Compound; Case; Theory; Remark; Result
fluorinated (-111)-oriented surface of monoclinic-phase HfO2 with fluorine at 18.3 atoms per square nanometre; one impact of a neutral 25 eV Xe atom, incident along the normal, on a line that passes 1.14 Å from F 1.0 Å above the top and 1.30 Å from Hf 0.5 Å below the top, slab at 0 K, depths below the host's highest atom, negative above it; r²SCAN molecular dynamics; "the total energy wasn't well conserved; one trajectory, not a mean"; "potential energy change at 1.3 fs -0.02 eV; potential energy change at 11.6 fs 0.05 eV; potential energy change at 22.3 fs 0.77 eV; potential energy change at 33.1 fs 3.10 eV; potential energy change at 47.1 fs 6.79 eV; potential energy change at 63.2 fs 11.05 eV"
clean Si(100)-p(2×2) buckled-dimer surface after addition of 1.7 HBr per nm²; recoil ejection of SiBr from the surface, kick along the outward normal to the group SiBr as a whole, which has 3 Si-Si bonds to the surface and whose Si lies 2.08 Å below the highest atom, 1.18 nm² cell at 0 K, one trajectory after a recoil of 18.89 eV; r²SCAN molecular dynamics; -; "potential energy change at 9.06 fs 0.92 eV; potential energy change at 18.48 fs 2.65 eV; potential energy change at 28.14 fs 4.29 eV; potential energy change at 38.13 fs 5.46 eV; potential energy change at 50.23 fs 6.38 eV; potential energy change at 61.07 fs 7.25 eV"